Task: estimate the r2SCAN result for Os diffusion via vacancies in Ag (#225) (on the Ag sublattice, in a pair with one Ag vacancy) (remark: not checked against measurements).
Answer: migration energy for three-dimensional diffusion 1.34 eV, highest saddle-point energy for solute jumps, relative to the most stable solute–vacancy pair 1.34 eV and binding energy of the solute–vacancy pair (positive values mean binding) 0.03 eV

Q: What does PBEsol give for Σ3 (111)[11̄0] symmetric tilt grain-boundary diffusion of the substitutional Ru–vacancy pair, vacancy on Al sites, in CsCl-type RhAl (remark: not checked against measurements; the defect's lowest form includes an antisite, and might come apart; a path might leave an antisite behind; not relaxed in its magnetic state; a lower path may exist)?
A: The E_m along [11̄0] is 2.29 eV, the E_m along [112̄] is 2.29 eV, the lowest activation energy for migration along the boundary minus that in the bulk is -1.18 eV and the migration barrier in the easiest direction minus the bulk's, plus the segregation energy is -2.82 eV.